Computed values

Compound & Symmetry & System & Functional & Remark & Result \\
\hline
Cd1 Pb4 Sn2 Te8 Zn1 & I4/mmm, tetragonal & - & DFT-PBEsol & doubtful & density of electronic states g(E) within roughly 0.4 eV on either side of the Fermi level 0.223 states/eV per atom \\
Cd1 Rh11 Ta4 & P4/mmm, tetragonal & dopant pair: middle & TM & - & density of electronic states g(E) within roughly 0.4 eV on either side of the Fermi level 0.588 states/eV per atom \\
strontium zirconate & Pnma, orthorhombic & $\mathrm{C_{O}}$ center (site 1 of 2), site fraction 1/24 & DFT-PBEsol & - & calculated energy gap between occupied and unoccupied states 0.528 eV \\
In2 N1 Ni6 & Fm$\bar{3}$m, cubic & neutral $\mathrm{V_{N}}$ center, 36-atom host supercell, chemical potentials taken from the elemental phases & DFT-PBEsol & - & formation energy 0.7 eV \\
Bi2 Sb2 Se3 Te3 & P2/m, monoclinic & - & HSE06+D3 & - & volume 31 Å³/atom \\
Be1 Mn3 Se4 & P$\bar{4}$3m, cubic & - & DFT-PBEsol & not the ground state & aggregate compressional wave velocity V$_{P}$ 4.296 km s⁻¹; v$_{t}$ (polycrystal) 1.943 km s⁻¹; Debye temperature from elastic constants 230.8 K; orientationally averaged effective hole mass (harmonic average) 0.707 m_e \\
Ba2 Ge1 Sn1 (010) surface & Amm2, orthorhombic & slab thickness = 10.3 Å & MGGAC & - & electron work function 3.0 eV \\
Ta4 Ti1 W5 (101) surface & P4/mmm, tetragonal & slab thickness = 9.4 Å & DFT-PBEsol & - & γ$_{surf}$ 3.5 J/m^2 \\